- ZnSiPAs(11-20) (R3m, No. 160), 3.9 Å thick layer: GGA-PBE E_surf 0.39 J m⁻²
- SrPtZnGa(11-20) (R3m, No. 160), 10.9 Å thick layer: PET-OMat-S (machine-learned potential) E_surf 0.73 J m⁻²
- ordered Mg0.5Zn0.5F2(100) (P-42_1m, No. 113), 7.1 Å thick layer: SevenNet-0 (machine-learned potential) E_surf 0.56 J m⁻²
- CuPt-ordered InAs0.5Sb0.5(11-20), 8.9 Å thick layer: SevenNet-0 (machine-learned potential) E_surf 0.33 J m⁻²
- TaNiSi(110) (F-43m, No. 216), 6.0 Å thick layer: WC (remark: doubtful: it includes the strain energy of another functional's geometry) E_surf 2.32 J m⁻²
- NbC (F-43m), (110) surface, 13.7 Å film: SevenNet-0 (machine-learned potential) E_surf 1.79 J m⁻²; vs experiment: NbC (Fm-3m): mean surface energy = 2.35 J/m²
- PtNiSi2(100) (Pmn2_1, No. 31), 3.5 Å thick layer: PET-OMAD-S (machine-learned potential) E_surf 1.71 J m⁻²
- YAl2N3(100) (P2_1/m, No. 11), 16.7 Å thick layer: r²SCAN E_surf 3.14 J m⁻²
- TiMoC(100) (I-4m2, No. 119), 8.5 Å thick layer: LDA (remark: doubtful: it includes the strain energy of another functional's geometry) E_surf 2.60 J m⁻²
- φ-AgIn2(101) (I4/mcm, No. 140), 6.7 Å thick layer: PET-MAD-S 1.6 (machine-learned potential) E_surf 0.58 J m⁻²
- HfTiN(010) (Cmmm, No. 65), 11.2 Å thick layer: r²SCAN E_surf 2.80 J m⁻²
- InBPSb(11-20) (P3m1, No. 156), 7.9 Å thick layer: PBE+D3 (remark: doubtful: it includes the strain energy of another functional's geometry) E_surf 0.59 J m⁻²
- AuAsTe2(11-20) (P3m1, No. 156), 4.7 Å thick layer: PET-OMAD-S (machine-learned potential) (remark: doubtful) E_surf 0.14 J m⁻²
- C54-titanium disilicide(001), 6.4 Å thick layer: LDA E_surf 2.28 J m⁻²
- ordered PbSe0.5Te0.5(11-20) (R-3m, No. 166), 6.6 Å thick layer: PET-OMAD-S (machine-learned potential) E_surf 0.55 J m⁻²
- Pb2SnS2Te (P3m1), (11-20) surface, 8.7 Å film: PET-MAD-S 1.6 (machine-learned potential) E_surf 0.21 J m⁻²